Relaxed structures from a DFT study of S on O's site next to a vacancy of O in Ga2O3 (C2/m)

They can include metastable forms and reference structures, such as a clean host or a free molecule. Learned potentials proposed many of the starting structures, and made any amorphous part.

A periodic cell (Ga68O100S), relaxed in DD-r2SCAN (26.5% exact exchange):
169
Lattice="-3.3153 -4.5262 -11.2031 -1.3831 -12.0698 5.6015 -10.7797 6.0349 -5.6015" pbc="T T T"
Ga -13.413 1.513 -15.157
O -12.969 -4.525 -13.393
O -12.96 -1.51 -13.394
O -12.955 1.502 -13.393
Ga -10.096 -3.03 -12.856
Ga -10.105 -0.008 -12.852
O -9.126 -1.518 -12.57
O -9.115 -4.535 -12.523
Ga -13.321 -6.038 -12.259
Ga -13.333 -3.007 -12.262
Ga -13.313 -0.002 -12.24
O -11.42 -5.985 -11.567
O -5.313 -4.516 -11.585
O -11.43 -3.059 -11.558
O -11.43 -0.024 -11.56
O -7.368 -6.012 -10.942
O -13.518 -4.529 -10.853
O -7.379 -3.028 -10.854
O -13.443 -7.514 -10.842
O -13.457 -1.532 -10.839
Ga -11.576 -10.547 -10.157
Ga -11.58 -7.536 -10.174
Ga -5.503 -6.033 -10.177
Ga -11.72 -4.519 -10.209
Ga -5.499 -3.003 -10.181
Ga -11.572 -1.521 -10.174
Ga -11.59 1.49 -10.165
O -9.702 -7.436 -9.915
O -3.594 -6.034 -9.866
Ga -8.894 -5.741 -9.855
O -9.686 -1.617 -9.85
O -9.697 1.45 -9.837
Ga -8.777 -3.231 -9.579
Ga -8.723 -0.088 -9.563
Ga -8.71 -8.944 -9.543
O -11.926 -12.058 -9.012
O -11.919 -9.029 -9.012
O -5.741 -7.572 -9.043
O -11.868 -5.992 -9.024
O -5.744 -4.496 -9.042
O -11.882 -3.055 -9.022
O -5.836 -1.504 -9.016
O -11.926 -0.025 -9.016
O -11.918 3.005 -9.022
S -7.854 -6.052 -7.921
O -8.267 -12.095 -7.793
O -8.28 -9.098 -7.774
O -8.285 -2.985 -7.802
O -8.257 0.009 -7.806
Ga -5.405 -13.585 -7.253
Ga -5.387 -1.513 -7.256
Ga -11.482 0.006 -7.251
Ga -11.472 3.023 -7.258
Ga -5.414 -10.561 -7.249
Ga -11.485 -9.063 -7.249
Ga -5.44 -7.536 -7.244
Ga -11.456 -6.029 -7.243
Ga -5.417 -4.529 -7.246
Ga -11.47 -3.011 -7.242
O -4.425 -12.073 -6.971
O -10.506 -10.572 -6.955
O -4.437 -9.049 -6.959
O -10.502 -7.553 -6.958
O -10.477 -4.517 -6.973
O -4.405 -3.021 -6.964
O -10.499 -1.5 -6.959
O -10.491 1.51 -6.976
O -10.474 4.524 -6.979
O -4.428 -6.04 -6.945
Ga -8.589 -1.486 -6.668
Ga -8.613 -13.602 -6.627
Ga -8.605 -10.606 -6.642
Ga -2.515 -3.022 -6.647
Ga -8.598 1.509 -6.641
Ga -8.633 -7.65 -6.53
Ga -8.599 -4.427 -6.546
O -6.726 -13.582 -5.965
O -6.734 -10.582 -5.95
O -12.808 -9.067 -5.96
O -12.79 -6.034 -5.966
O -6.718 -1.496 -5.967
O -6.719 1.512 -5.96
O -6.696 -7.609 -5.869
O -6.677 -4.461 -5.875
O -2.665 -1.505 -5.26
O -8.758 0.002 -5.256
O -8.774 -12.093 -5.246
O -8.781 -9.089 -5.211
O -8.757 -6.042 -5.192
O -2.681 -4.538 -5.241
O -8.765 -2.997 -5.221
O -8.756 3.018 -5.238
Ga -6.898 -12.075 -4.565
Ga -12.963 -7.554 -4.568
Ga -6.882 0.008 -4.587
Ga -6.889 3.026 -4.557
Ga -6.881 -9.058 -4.529
Ga -6.891 -6.037 -4.519
Ga -6.86 -3.009 -4.544
O -4.971 -15.072 -4.262
O -11.054 1.491 -4.26
O -5.001 -12.078 -4.237
O -4.992 -9.05 -4.203
O -11.069 -7.57 -4.238
O -4.992 -6.033 -4.211
O -11.067 -4.54 -4.241
O -4.973 -2.998 -4.223
O -11.076 -1.517 -4.233
O -4.991 0.019 -4.243
Ga -4 -13.574 -3.954
Ga -3.993 -1.486 -3.976
Ga -10.08 -0.012 -3.963
Ga -10.101 3.013 -3.958
Ga -4.046 -10.567 -3.933
Ga -10.119 -9.101 -3.928
Ga -4.005 -7.54 -3.943
Ga -10.094 -6.056 -3.924
Ga -4.008 -4.519 -3.948
Ga -10.099 -3.026 -3.938
O -7.223 -10.569 -3.402
O -7.242 -7.549 -3.373
O -7.234 -4.517 -3.383
O -7.237 -1.493 -3.426
O -7.228 1.506 -3.413
O -3.533 -13.577 -2.197
O -3.537 -10.564 -2.189
O -9.635 -9.057 -2.18
O -3.541 -7.543 -2.182
O -9.637 -6.038 -2.17
O -3.552 -4.525 -2.186
O -9.627 -3.015 -2.183
O -3.523 -1.499 -2.232
O -3.562 1.513 -2.207
Ga -6.785 -1.507 -1.676
Ga -6.771 -10.568 -1.642
Ga -6.769 -7.548 -1.625
Ga -6.766 -4.525 -1.631
O -5.78 -12.074 -1.364
O -5.784 -9.06 -1.355
O -11.859 -4.518 -1.377
O -5.79 -3.004 -1.388
O -5.787 -6.036 -1.348
Ga -3.885 -2.998 -1.056
Ga -3.855 0 -1.071
Ga -3.885 -12.073 -1.04
Ga -3.892 -9.05 -1.034
Ga -9.972 -7.546 -1.023
Ga -3.898 -6.025 -1.026
Ga -9.972 -4.529 -1.029
O -2.019 -9.053 -0.358
O -2.026 -6.031 -0.355
O -8.104 -4.513 -0.355
O -2.016 -3.013 -0.377
O -8.1 -7.537 -0.343
O -4.057 -10.56 0.355
O -4.065 -7.538 0.363
O -10.136 -6.022 0.368
O -4.065 -4.5 0.365
Ga -2.185 -10.567 1.037
Ga -2.195 -7.546 1.046
Ga -2.177 -4.537 1.024
O -6.377 -9.021 1.357
O -6.367 -5.969 1.371
Ga -5.395 -10.533 1.634
Ga -5.401 -7.496 1.649
O -2.513 -12.077 2.181
O -2.528 -9.062 2.185
O -2.532 -6.041 2.189
Ga -2.055 -12.07 3.944

A periodic cell (Ga68O100S, charge +4), relaxed in r2SCAN:
169
Lattice="-3.3555 -4.5596 -11.2827 -1.3864 -12.1589 5.6413 -10.8701 6.0794 -5.6413" pbc="T T T"
Ga -13.537 -1.512 -15.24
Ga -13.541 1.516 -15.24
O -13.061 -4.544 -13.495
O -13.028 -1.521 -13.492
O -13.035 1.523 -13.488
Ga -10.18 -3.026 -12.938
Ga -10.119 0.022 -12.941
O -9.213 -4.567 -12.639
O -9.162 -1.519 -12.633
Ga -13.438 -6.058 -12.326
Ga -13.375 -3.037 -12.335
Ga -13.257 -0.003 -12.32
O -5.356 -4.509 -11.659
O -11.541 -6.08 -11.626
O -11.506 -3.04 -11.635
O -11.452 0.001 -11.632
O -7.433 -6.089 -11.067
O -13.624 -7.603 -10.92
O -13.6 -4.547 -10.946
O -13.539 -1.549 -10.924
O -7.374 -3.169 -10.841
Ga -5.446 -6.08 -10.655
Ga -5.516 -2.841 -10.448
Ga -11.698 -10.63 -10.208
Ga -11.752 -7.608 -10.225
Ga -11.728 -4.555 -10.235
Ga -11.646 -1.55 -10.229
Ga -11.651 1.514 -10.238
Ga -8.908 -6.084 -9.952
O -9.814 -7.628 -9.919
O -9.803 -4.537 -9.903
O -9.733 -1.546 -9.883
O -9.76 1.497 -9.888
O -3.774 -6.079 -9.77
Ga -8.765 -9.107 -9.576
Ga -8.751 -3.057 -9.572
Ga -8.75 -0.015 -9.618
O -12.024 -12.143 -9.05
O -12.058 -9.115 -9.062
O -12.055 -6.078 -9.084
O -12.04 -3.051 -9.072
O -5.927 -1.517 -9.124
O -12.032 -0.02 -9.102
O -12.012 3.035 -9.089
S -6.371 -6.074 -8.453
O -7.99 -6.079 -8.226
O -8.285 -12.111 -7.889
O -8.239 -9.051 -7.811
O -8.234 -3.092 -7.803
O -8.284 -0.002 -7.841
Ga -11.513 -0.053 -7.36
Ga -11.497 3.006 -7.355
Ga -5.487 -10.61 -7.347
Ga -11.544 -9.105 -7.31
Ga -11.574 -6.082 -7.324
Ga -11.555 -3.065 -7.313
Ga -5.486 -1.529 -7.337
O -4.468 -12.11 -7.052
O -4.459 -9.086 -7.119
O -10.516 -7.573 -7.075
O -10.52 -4.589 -7.071
O -4.458 -3.056 -7.101
O -10.527 -10.606 -7.016
O -10.534 -1.563 -7.027
O -10.575 1.479 -6.984
Ga -5.331 -7.553 -6.9
Ga -5.331 -4.592 -6.903
O -10.626 4.56 -6.927
Ga -8.662 -13.615 -6.778
O -4.273 -6.072 -6.808
Ga -8.636 -10.633 -6.69
Ga -2.498 -3.037 -6.695
Ga -8.637 -1.496 -6.674
Ga -8.657 1.515 -6.667
Ga -8.713 -7.7 -6.521
Ga -8.717 -4.437 -6.519
O -6.786 -13.62 -6.093
O -6.777 -10.601 -5.995
O -12.869 -9.111 -6.008
O -12.901 -6.09 -6.027
O -6.774 -1.532 -5.985
O -6.786 1.535 -5.976
O -6.826 -7.567 -5.867
O -6.823 -4.571 -5.866
O -8.859 -6.071 -5.354
O -8.817 -12.162 -5.306
O -2.663 -4.53 -5.269
O -2.699 -1.537 -5.315
O -8.842 0.017 -5.273
O -8.863 3.058 -5.252
O -8.84 -9.134 -5.223
O -8.845 -3.005 -5.226
Ga -6.957 -12.096 -4.592
Ga -13.066 -7.608 -4.63
Ga -6.938 0.026 -4.586
Ga -6.952 3.055 -4.563
Ga -6.958 -9.112 -4.494
Ga -6.949 -3.015 -4.51
Ga -6.969 -6.069 -4.449
O -5.064 -12.164 -4.293
O -5.036 -9.094 -4.322
O -11.153 -7.604 -4.286
O -11.159 -4.548 -4.297
O -5.019 -3.072 -4.287
O -11.186 -1.496 -4.281
O -5.029 -0.001 -4.254
O -5.121 -15.234 -4.236
O -5.029 -6.084 -4.227
O -11.232 1.551 -4.234
Ga -4.086 -13.689 -3.981
Ga -4.069 -10.641 -4.003
Ga -3.993 -7.607 -3.976
Ga -10.196 -6.073 -3.979
Ga -3.989 -4.574 -3.959
Ga -4.035 -1.527 -4.02
Ga -10.183 0.017 -3.977
Ga -10.195 -9.132 -3.932
Ga -10.21 -3.012 -3.944
O -7.314 -10.631 -3.402
O -7.352 -7.588 -3.359
O -7.348 -4.546 -3.366
O -7.311 -1.493 -3.434
O -7.288 1.533 -3.422
O -3.592 -13.697 -2.226
O -3.598 -10.661 -2.235
O -9.748 -9.11 -2.164
O -3.561 -7.64 -2.217
O -9.761 -6.077 -2.199
O -3.572 -4.585 -2.176
O -9.727 -3.02 -2.186
O -3.539 -1.533 -2.245
O -3.579 1.536 -2.212
Ga -6.885 -1.506 -1.67
Ga -6.83 -10.652 -1.626
Ga -6.837 -7.605 -1.596
Ga -6.856 -4.56 -1.6
O -5.857 -12.188 -1.386
O -5.838 -9.126 -1.379
O -11.981 -4.528 -1.358
O -5.869 -3.024 -1.371
O -5.839 -6.073 -1.346
Ga -3.942 -12.175 -1.076
Ga -3.928 -9.159 -1.071
Ga -3.944 -6.149 -1.099
Ga -3.975 -3.058 -1.117
Ga -3.966 0.015 -1.136
Ga -10.063 -7.589 -1.012
Ga -10.07 -4.549 -1.039
O -2.028 -9.15 -0.383
O -2.029 -6.151 -0.447
O -1.993 -3.103 -0.358
O -8.184 -7.584 -0.32
O -8.207 -4.567 -0.333
O -4.096 -10.655 0.331
O -4.087 -7.594 0.326
O -10.263 -6.086 0.379
O -4.027 -4.454 0.436
Ga -2.146 -4.763 0.833
Ga -2.204 -10.659 0.999
Ga -2.215 -7.657 1.02
O -6.416 -9.103 1.38
O -6.409 -6.044 1.383
Ga -5.428 -10.629 1.635
Ga -5.428 -7.576 1.625
O -2.546 -12.168 2.171
O -2.571 -9.144 2.169
O -2.575 -6.078 2.152
Ga -2.027 -12.136 3.905
Ga -2.056 -9.08 3.912
